{"formula": "CaNRh", "sg": "P4₂/mmc", "case": "neutral N vacancy defect, 24 atoms/cell", "xc": "r2SCAN", "mean radial shift ⟨Δr⟩ of the defect's first neighbours (negative if inward) [Å]": -0.014, "largest host-atom relaxation distance [Å]": 0.093}
{"formula": "Co₂Y₂Zn", "sg": "P4/mbm", "case": "neutral Co-on-Y antisite defect, 30 atoms/cell", "xc": "PBEsol", "mean radial shift ⟨Δr⟩ of the defect's first neighbours (negative if inward) [Å]": -0.137, "largest host-atom relaxation distance [Å]": 0.511}
{"formula": "Y3Pt12Ga", "sg": "P4/mmm", "case": "neutral Pt vacancy (site 3 of 5), 32-atom cell", "xc": "r2SCAN", "mean radial shift ⟨Δr⟩ of the defect's first neighbours (negative if inward) [Å]": 0.000, "largest host-atom relaxation distance [Å]": 0.041}
{"formula": "Nb2Te", "sg": "P4/nmm", "case": "neutral Nb-on-Te antisite, 24-atom cell", "xc": "r2SCAN+D3(BJ)", "mean radial shift ⟨Δr⟩ of the defect's first neighbours (negative if inward) [Å]": -0.049, "largest host-atom relaxation distance [Å]": 0.068}
{"formula": "CdSe₂Zn", "sg": "R3m", "case": "neutral Zn vacancy defect (site 2 of 2), 32 atoms/cell", "xc": "r2SCAN", "mean radial shift ⟨Δr⟩ of the defect's first neighbours (negative if inward) [Å]": -0.057, "largest host-atom relaxation distance [Å]": 0.344}
{"formula": "La2CuZn4Al3", "sg": "P-4m2", "case": "neutral Cu-on-Al antisite (5-fold site), 30-atom cell", "xc": "r2SCAN", "mean radial shift ⟨Δr⟩ of the defect's first neighbours (negative if inward) [Å]": -0.053, "largest host-atom relaxation distance [Å]": 0.245}
{"formula": "Al₅Ru₈Ti₃", "sg": "I4mm", "case": "neutral Al vacancy defect (site 5 of 5), 32 atoms/cell", "xc": "r2SCAN", "mean radial shift ⟨Δr⟩ of the defect's first neighbours (negative if inward) [Å]": -0.051, "largest host-atom relaxation distance [Å]": 0.093}
{"formula": "Al₆NbTi", "sg": "C2/m", "case": "neutral Al vacancy defect (next to 8 Al, 1 Nb and 3 Ti), 24 atoms/cell", "xc": "r2SCAN", "mean radial shift ⟨Δr⟩ of the defect's first neighbours (negative if inward) [Å]": -0.030, "largest host-atom relaxation distance [Å]": 0.097}
{"formula": "La₂MoO₆", "sg": "P2₁/c", "case": "neutral Mo vacancy defect, 36 atoms/cell", "xc": "HSE06", "mean radial shift ⟨Δr⟩ of the defect's first neighbours (negative if inward) [Å]": 0.161, "largest host-atom relaxation distance [Å]": 0.735}
{"formula": "TlHgInCl6", "sg": "P312", "case": "neutral Cl vacancy, 27-atom cell", "xc": "r2SCAN", "mean radial shift ⟨Δr⟩ of the defect's first neighbours (negative if inward) [Å]": -0.117, "largest host-atom relaxation distance [Å]": 0.757}
{"formula": "In2Al3PAs4", "sg": "Imm2", "case": "neutral As vacancy (site 2 of 4), 30-atom cell", "xc": "r2SCAN", "mean radial shift ⟨Δr⟩ of the defect's first neighbours (negative if inward) [Å]": -0.233, "largest host-atom relaxation distance [Å]": 0.548}
{"formula": "Ag₂AlMnS₄", "sg": "I-4", "case": "neutral Ag vacancy defect (site 1 of 2), 32 atoms/cell", "xc": "r2SCAN", "mean radial shift ⟨Δr⟩ of the defect's first neighbours (negative if inward) [Å]": -0.057, "largest host-atom relaxation distance [Å]": 0.077}
{"formula": "AgPt₂S₃", "sg": "P-3m1", "case": "neutral S-on-Pt antisite defect (6-fold site), 36 atoms/cell", "xc": "r2SCAN", "mean radial shift ⟨Δr⟩ of the defect's first neighbours (negative if inward) [Å]": 0.068, "largest host-atom relaxation distance [Å]": 0.077}
{"formula": "Mg3YCu8", "sg": "P1", "case": "neutral Cu vacancy (site 3 of 4), 36-atom cell", "xc": "r2SCAN", "mean radial shift ⟨Δr⟩ of the defect's first neighbours (negative if inward) [Å]": 0.005, "largest host-atom relaxation distance [Å]": 0.103}
{"formula": "PdPtZr₆", "sg": "Pm-3", "case": "neutral Zr-on-Pd antisite defect, 32 atoms/cell", "xc": "r2SCAN", "mean radial shift ⟨Δr⟩ of the defect's first neighbours (negative if inward) [Å]": 0.045, "largest host-atom relaxation distance [Å]": 0.049}
{"formula": "As₂Ga₆NP₃", "sg": "P1", "case": "neutral As vacancy defect (site 1 of 2), 24 atoms/cell", "xc": "r2SCAN", "mean radial shift ⟨Δr⟩ of the defect's first neighbours (negative if inward) [Å]": -0.244, "largest host-atom relaxation distance [Å]": 0.715}
{"formula": "H₃LiO₆Se₂", "sg": "P1", "case": "neutral H vacancy defect (site 2 of 3), 72 atoms/cell", "xc": "HSE06", "mean radial shift ⟨Δr⟩ of the defect's first neighbours (negative if inward) [Å]": 0.161, "largest host-atom relaxation distance [Å]": 0.355}
{"formula": "PPd₈Zn₂", "sg": "P4/mmm", "case": "neutral Pd-on-Zn antisite defect, 44 atoms/cell", "xc": "r2SCAN", "mean radial shift ⟨Δr⟩ of the defect's first neighbours (negative if inward) [Å]": 0.021, "largest host-atom relaxation distance [Å]": 0.046}
{"formula": "O₃SrTc", "sg": "Imma", "case": "neutral O vacancy defect (5-fold site), 30 atoms/cell", "xc": "r2SCAN", "mean radial shift ⟨Δr⟩ of the defect's first neighbours (negative if inward) [Å]": -0.232, "largest host-atom relaxation distance [Å]": 0.233}
{"formula": "EuMoO4Cl", "sg": "C2/m", "case": "neutral Eu vacancy, 28-atom cell", "xc": "PBEsol", "mean radial shift ⟨Δr⟩ of the defect's first neighbours (negative if inward) [Å]": -0.035, "largest host-atom relaxation distance [Å]": 2.236}
{"formula": "AsSSn₄Te₂", "sg": "P2/m", "case": "neutral Sn vacancy defect (next to 1 As, 2 S and 3 Te), 32 atoms/cell", "xc": "r2SCAN", "mean radial shift ⟨Δr⟩ of the defect's first neighbours (negative if inward) [Å]": 0.059, "largest host-atom relaxation distance [Å]": 0.296}
{"formula": "Ca2MgAu3Al4", "sg": "P-4m2", "case": "neutral Mg-on-Al antisite (site 2 of 3), 30-atom cell", "xc": "r2SCAN", "mean radial shift ⟨Δr⟩ of the defect's first neighbours (negative if inward) [Å]": 0.077, "largest host-atom relaxation distance [Å]": 0.086}
{"formula": "Mg₃S₇Zn₄", "sg": "Cm", "case": "neutral S vacancy defect (site 7 of 7), 42 atoms/cell", "xc": "r2SCAN", "mean radial shift ⟨Δr⟩ of the defect's first neighbours (negative if inward) [Å]": -0.298, "largest host-atom relaxation distance [Å]": 0.537}
{"formula": "CoSn₂Zr₆", "sg": "P-62m", "case": "neutral Sn vacancy defect, 27 atoms/cell", "xc": "r2SCAN", "mean radial shift ⟨Δr⟩ of the defect's first neighbours (negative if inward) [Å]": -0.122, "largest host-atom relaxation distance [Å]": 0.228}
{"formula": "Cl₂FrK", "sg": "R-3m", "case": "neutral Cl vacancy defect, 28 atoms/cell", "xc": "r2SCAN", "mean radial shift ⟨Δr⟩ of the defect's first neighbours (negative if inward) [Å]": 0.052, "largest host-atom relaxation distance [Å]": 0.086}
{"formula": "Ba₃Cu₂Mg₂Sb₄", "sg": "P-3m1", "case": "neutral Cu vacancy defect, 44 atoms/cell", "xc": "r2SCAN", "mean radial shift ⟨Δr⟩ of the defect's first neighbours (negative if inward) [Å]": 0.082, "largest host-atom relaxation distance [Å]": 0.082}
{"formula": "MgHfRh4Zn2", "sg": "P4/mmm", "case": "neutral Hf-on-Rh antisite, 32-atom cell", "xc": "PBEsol", "mean radial shift ⟨Δr⟩ of the defect's first neighbours (negative if inward) [Å]": 0.139, "largest host-atom relaxation distance [Å]": 0.216}
{"formula": "Pb₄SSeTe₂", "sg": "P2/m", "case": "neutral S-on-Te antisite defect (site 2 of 2), 32 atoms/cell", "xc": "r2SCAN", "mean radial shift ⟨Δr⟩ of the defect's first neighbours (negative if inward) [Å]": -0.143, "largest host-atom relaxation distance [Å]": 0.161}
{"formula": "GeNbSc", "sg": "I4/mmm", "case": "neutral Ge vacancy defect, 30 atoms/cell", "xc": "r2SCAN", "mean radial shift ⟨Δr⟩ of the defect's first neighbours (negative if inward) [Å]": 0.038, "largest host-atom relaxation distance [Å]": 0.080}
{"formula": "Ga₃InPt₄Y₂", "sg": "P-4m2", "case": "neutral In-on-Pt antisite defect (site 2 of 3), 30 atoms/cell", "xc": "r2SCAN", "mean radial shift ⟨Δr⟩ of the defect's first neighbours (negative if inward) [Å]": 0.135, "largest host-atom relaxation distance [Å]": 0.139}
{"formula": "Y2IrNi3Ga4", "sg": "P-4m2", "case": "neutral Ga-on-Y antisite, 30-atom cell", "xc": "PBEsol", "mean radial shift ⟨Δr⟩ of the defect's first neighbours (negative if inward) [Å]": -0.040, "largest host-atom relaxation distance [Å]": 1.158}
{"formula": "BiHO₆Se₂", "sg": "Cmc2₁", "case": "neutral Bi-on-Se antisite defect (site 2 of 2), 60 atoms/cell", "xc": "rVV10", "mean radial shift ⟨Δr⟩ of the defect's first neighbours (negative if inward) [Å]": 0.146, "largest host-atom relaxation distance [Å]": 0.505}